Computed values

Crystal & Space group & Case & Functional & Remark & Formation energy ΔE$_{f}$ with the Fermi level at the center of the bandgap [eV] \\
\hline
AgAuIn$_{2}$O$_{4}$ & P$\bar{6}$m2 & oxygen monovacancy, 2h position, fractional coordinates 1/3, 2/3, 0.34, decomposition products as atomic reservoirs & r2SCAN with HSE06 band edges & further charges may be stable & 2.34 \\
Pb$_{4}$O(BO$_{3}$)(PO$_{4}$) & P2$_{1}$/c & nitrogen substituting for oxygen, 4e (0.21, 0.72, 0.16), under optimal growth conditions for forming this defect & r2SCAN with HSE06 band edges & further charges may be stable & 2.42 \\
CuSCN & P63mc & interstitial S, in equilibrium with the phases into which the crystal would decompose & r2SCAN with HSE06 band edges & - & 1.42 \\
CaMgP$_{2}$O$_{7}$ & P$\bar{1}$ & vanadium substituting for magnesium, growth conditions giving the lowest defect formation energy & r2SCAN with HSE06 band edges & further charges may be stable & 0.35 \\
Y$_{6}$TeO$_{12}$ & R$\bar{3}$ & tellurium-on-yttrium antisite, growth conditions giving the lowest defect formation energy & r2SCAN with HSE06 band edges & further charges may be stable & 0.39 \\
Na$_{2}$AuSb & Cmcm & sodium monovacancy, growth conditions giving the lowest defect formation energy & r2SCAN+rVV10 with HSE06 band edges & - & 0.84 \\
AgIn$_{2}$PSe$_{2}$ & I$\bar{4}$m2 & selenium monovacancy, growth conditions giving the lowest defect formation energy & r2SCAN+rVV10 with HSE06 band edges & - & 1.59 \\
ScSe2 & C2/m & I on Se's site, site 4i at 0.19 0 0.72, in the growth that favours it most & r2SCAN with HSE06 band edges & - & 1.90 \\